Simulation summary

r2SCAN meta-GGA gives HfZrN2IBr (space group P2_1/m) a total magnetic moment per atom of 0.00 Bohr magnetons per atom. optB86b-vdW gives MgIrSn2 (space group Cmcm) a total magnetic moment per atom of 0.00 Bohr magnetons per atom. r2SCAN meta-GGA predicts that CaY2Be2P4ON10 (space group P4bm) has a total magnetic moment per atom of 0.00 Bohr magnetons per atom. r2SCAN+U gives Fe2RhBO6 (space group P21/c) a total magnetic moment per atom of 0.00 Bohr magnetons per atom. r2SCAN meta-GGA predicts that Er3Cu3Sb4 (space group I-43d) (remark: 4f moments left out) has a total magnetic moment per atom of 0.00 Bohr magnetons per atom. r2SCAN meta-GGA predicts that V3O7 (space group C2) (remark: the magnetic order is undecided) has a total magnetic moment per atom of 0.10 Bohr magnetons per atom. r2SCAN meta-GGA gives Zn11SnTe8Se4 (space group P1) a total magnetic moment per atom of 0.00 Bohr magnetons per atom. HSEsol predicts that Li4Ca2MgSi2N6 (space group C2/m) has a total magnetic moment per atom of 0.00 Bohr magnetons per atom.